{"formula": "BaW2O7", "sg": "P21/c", "xc": "r²SCAN", "density [g/cm³]": 7.16, "energy above competing phases [meV/atom]": 31, "cohesive energy [eV/atom]": 6.41}
{"formula": "hexagonal SnSc₂Se₅", "sg": "P-6m2", "xc": "r²SCAN+rVV10", "density [g/cm³]": 4.97, "energy above competing phases [meV/atom]": 157, "cohesive energy [eV/atom]": 4.42}
{"formula": "cubic Be₁₅Rh₃₂Si₁₇", "sg": "Im-3m", "xc": "r²SCAN", "density [g/cm³]": 8.73, "energy above competing phases [meV/atom]": 34, "cohesive energy [eV/atom]": 5.67, "states at Fermi level [per eV per atom]": 0.32}
{"formula": "hexagonal TiZr₂InN₅", "sg": "P6₃/mmc", "xc": "r²SCAN", "density [g/cm³]": 5.62, "energy above competing phases [meV/atom]": 209, "cohesive energy [eV/atom]": 5.90, "states at Fermi level [per eV per atom]": 0.12}
{"formula": "hexagonal Be₄MoC₃", "sg": "P6₃/mmc", "xc": "r²SCAN", "density [g/cm³]": 4.62, "energy above competing phases [meV/atom]": 3, "cohesive energy [eV/atom]": 5.72}
{"formula": "monoclinic SnCo₂O₅", "sg": "C2/c", "case": "spin-unpolarized", "xc": "r²SCAN+U+rVV10", "density [g/cm³]": 6.80}
{"formula": "orthorhombic BeB₄C₂N₂", "sg": "Pnma", "xc": "r²SCAN", "density [g/cm³]": 2.38, "energy above competing phases [meV/atom]": 97, "cohesive energy [eV/atom]": 6.53}
{"formula": "tetragonal AlIn₅Nb", "sg": "P4/mmm", "xc": "r²SCAN", "density [g/cm³]": 6.89, "energy above competing phases [meV/atom]": 367, "cohesive energy [eV/atom]": 2.91, "states at Fermi level [per eV per atom]": 0.45}
{"formula": "triclinic NbAgO₄", "sg": "P1", "xc": "r²SCAN", "density [g/cm³]": 5.72, "energy above competing phases [meV/atom]": 90, "cohesive energy [eV/atom]": 5.10, "states at Fermi level [per eV per atom]": 0.09}
{"formula": "orthorhombic BaVS₃ (barium vanadium trisulfide)", "sg": "Cmcm", "measured": "BaVS3 (hexagonal, P63/mmc): density = 4.28 g/cm³ (X-ray diffraction)", "xc": "r²SCAN+U+rVV10", "density [g/cm³]": 3.97}
{"formula": "Ag2IrGa", "sg": "P2/m", "xc": "r²SCAN", "density [g/cm³]": 12.77, "energy above competing phases [meV/atom]": 86, "cohesive energy [eV/atom]": 4.06, "states at Fermi level [per eV per atom]": 0.26}
{"formula": "orthorhombic Ga₂SiO₅", "sg": "Pnnm", "xc": "r²SCAN", "density [g/cm³]": 4.42, "energy above competing phases [meV/atom]": 19, "cohesive energy [eV/atom]": 5.49}